Simulation summary

monoclinic Li₄TiIrO₆ in C2, No. 5 by r2SCAN shifted to the HSE06 gap => refractive index at long wavelengths 2.32, electronic permittivity 5.40, refractive index at 589 nm 2.07, birefringence at long wavelengths 0.325, birefringence at 589 nm 0.282, onset of direct absorption at 1 per μm 1.62 eV
monoclinic C₄H₁₆In₂N₂S₇Sb₂ in C2/c, No. 15 by r2SCAN+rVV10 shifted to the HSE06 gap => refractive index at long wavelengths 2.12, electronic permittivity 4.51, refractive index at 589 nm 2.23, birefringence at long wavelengths 0.159, birefringence at 589 nm 0.197, Abbe number 15
tetragonal CaLaH₅ in I4₁md, No. 109 by r2SCAN shifted to the HSE06 gap => refractive index at long wavelengths 2.28, electronic permittivity 5.21, refractive index at 589 nm 2.45, birefringence at long wavelengths 0.015, birefringence at 589 nm 0.002, onset of direct absorption at 1 per μm 3.04 eV
LiTlNpCl5 in C2/c by r2SCAN+rVV10 shifted to the HSE06 gap => refractive index at long wavelengths 1.74, electronic permittivity 3.04, refractive index at 589 nm 1.77, birefringence at long wavelengths 0.061, birefringence at 589 nm 0.067, Abbe number 37
trigonal LiSrIrF₆ in P312, No. 149 by r2SCAN shifted to the HSE06 gap with spin–orbit coupling => refractive index at long wavelengths 1.53, electronic permittivity 2.34, refractive index at 589 nm 1.54, birefringence at long wavelengths 0.004, birefringence at 589 nm 0.004, Abbe number 75
rhombohedral RbHoS₂ in R-3m, No. 166 by r2SCAN+rVV10 shifted to the HSE06 gap => refractive index at long wavelengths 2.14, electronic permittivity 4.60, refractive index at 589 nm 2.24, birefringence at long wavelengths 0.081, birefringence at 589 nm 0.102, Abbe number 16
orthorhombic C₁₀H₁₀N₂ in Fdd2, No. 43 by r2SCAN+rVV10 shifted to the HSE06 gap => refractive index at long wavelengths 1.84, electronic permittivity 3.38, refractive index at 589 nm 1.91, birefringence at long wavelengths 0.557, birefringence at 589 nm 0.660, Abbe number 16
triclinic RbMoH₂Cl₈ in P-1, No. 2 by r2SCAN+U+rVV10 shifted to the HSE06 gap => refractive index at long wavelengths 2.01, electronic permittivity 4.03, refractive index at 589 nm 2.31, birefringence at long wavelengths 0.076, birefringence at 589 nm 0.291, onset of direct absorption at 1 per μm 1.47 eV
AgNiCoF6 in C2/c by r2SCAN+U shifted to the HSE06 gap => refractive index at long wavelengths 1.92, electronic permittivity 3.67, refractive index at 589 nm 1.47, birefringence at long wavelengths 0.240, birefringence at 589 nm 1.451, onset of direct absorption at 1 per μm 1.75 eV
monoclinic IrBiP in P2₁/c, No. 14 by r2SCAN shifted to the HSE06 gap with spin–orbit coupling => refractive index at long wavelengths 5.13, electronic permittivity 26.4, refractive index at 589 nm 4.68, birefringence at long wavelengths 0.705, birefringence at 589 nm 0.698, onset of direct absorption at 1 per μm 0.54 eV
rhombohedral TlAtO₃ in R3m, No. 160 by r2SCAN shifted to the HSE06 gap => refractive index at long wavelengths 2.46, electronic permittivity 6.04, refractive index at 589 nm 2.65, birefringence at long wavelengths 0.157, birefringence at 589 nm 0.226, onset of direct absorption at 1 per μm 2.48 eV
tetragonal K₂CoSnO₄ in I-4, No. 82 by r2SCAN+U shifted to the HSE06 gap => refractive index at long wavelengths 1.79, electronic permittivity 3.20, refractive index at 589 nm 1.84, birefringence at long wavelengths 0.035, birefringence at 589 nm 0.026, onset of direct absorption at 1 per μm 2.96 eV
Zn3O(SO4)2 in P21/m by r2SCAN shifted to the HSE06 gap => refractive index at long wavelengths 1.65, electronic permittivity 2.72, refractive index at 589 nm 1.66, birefringence at long wavelengths 0.001, birefringence at 589 nm 0.001, Abbe number 70
monoclinic Ag₂AsS₂ in Pc, No. 7 by r2SCAN shifted to the HSE06 gap => refractive index at long wavelengths 2.85, electronic permittivity 8.13, refractive index at 589 nm 3.30, birefringence at long wavelengths 0.060, birefringence at 589 nm 0.327, onset of direct absorption at 1 per μm 1.78 eV
rhombohedral TlCd₃(CO₃)₄ in R32, No. 155 by r2SCAN shifted to the HSE06 gap => refractive index at long wavelengths 2.19, electronic permittivity 4.81, refractive index at 589 nm 1.87, birefringence at long wavelengths 0.386, birefringence at 589 nm 0.193, onset of direct absorption at 1 per μm 1.22 eV
monoclinic SrBiCuS₃ in P2₁/m, No. 11 by r2SCAN shifted to the HSE06 gap with spin–orbit coupling => refractive index at long wavelengths 2.83, electronic permittivity 8.02, refractive index at 589 nm 3.25, birefringence at long wavelengths 0.212, birefringence at 589 nm 0.341, onset of direct absorption at 1 per μm 1.51 eV